Computed values

1. SrLa2O4 [Fd-3m, No. 227], O interstitial (O_i): r2SCAN with HSE06 band edges unpaired electrons (charge +1) 1, unpaired electrons (charge 0) 0.00, unpaired electrons (charge -2) 0.00
2. Pb2B2O5 [P1, No. 1], Eu substituting for Pb (Eu_Pb), site 1a at 0.66 0.47 0.66: r2SCAN with HSE06 band edges unpaired electrons (charge +1) 6, unpaired electrons (charge 0) 7, unpaired electrons (charge -1) 8
3. rock-salt CaSe [Fm-3m, No. 225], Se interstitial (Se_i): r2SCAN+rVV10 with HSE06 band edges unpaired electrons (charge +1) 1, unpaired electrons (charge 0) 0.00
4. ScOCl [Pmmn, No. 59], Zr substituting for Sc (Zr_Sc): r2SCAN+rVV10 with HSE06 band edges unpaired electrons (charge +1) 0.00, unpaired electrons (charge 0) 1, unpaired electrons (charge -1) 2, unpaired electrons (charge -2) 1
5. titanite-type CaAlSiO4F, F vacancy defect (Vac_F): r2SCAN with HSE06 band edges unpaired electrons (charge +1) 0.00, unpaired electrons (charge 0) 1, unpaired electrons (charge -1) 0.00
6. Zn2AlO2N [Cmc21, No. 36], Mg substituting for Al (Mg_Al): r2SCAN with HSE06 band edges (remark: further charges may be stable) unpaired electrons (charge 0) 1, unpaired electrons (charge -1) 0.00
7. Sr2TiO(PO4)2 [Cc, No. 9], Li substituting for Sr (Li_Sr), site 4a at 0 0.38 0.5: r2SCAN with HSE06 band edges (remark: further charges may be stable) unpaired electrons (charge 0) 1, unpaired electrons (charge -1) 0.00
8. Mg4ZrN4 [P-1, No. 2], Mg on the Zr site (Mg_Zr): r2SCAN with HSE06 band edges unpaired electrons (charge -1) 1, unpaired electrons (charge -2) 0.00
9. YAM (Y4Al2O9), F substituting for O (F_O), site 4e at 0.08 0.51 0.39: r2SCAN with HSE06 band edges unpaired electrons (charge +1) 0.00, unpaired electrons (charge 0) 1, unpaired electrons (charge -1) 0.00
10. Pd(IO3)2 [Pbca, No. 61], Pd interstitial (Pd_i): r2SCAN+rVV10 with HSE06 band edges unpaired electrons (charge +2) 0.00, unpaired electrons (charge +1) 1, unpaired electrons (charge 0) 0.00, unpaired electrons (charge -1) 1
11. cotunnite-type BaF2, S substituting for F (S_F), site 4c at 0.47 0.25 0.83: r2SCAN with HSE06 band edges (remark: further charges may be stable) unpaired electrons (charge +3) 0.00, unpaired electrons (charge +2) 1, unpaired electrons (charge +1) 0.00, unpaired electrons (charge 0) 1, unpaired electrons (charge -1) 0.00
12. Nb2SiTe4 [P21/c, No. 14], F substituting for Te (F_Te), site 4e at 0.38 0.52 0.62: r2SCAN+rVV10 with HSE06 band edges unpaired electrons (charge 0) 1, unpaired electrons (charge -1) 0.00